DFT results

We ran LDA on the Al_Si defect in orthorhombic W2Si (space group Fddd, No. 70) (substitution level 1/12) (remark: doubtful: it includes the strain energy of another functional's geometry) and found that its substitution energy E_sub is 0.9 eV.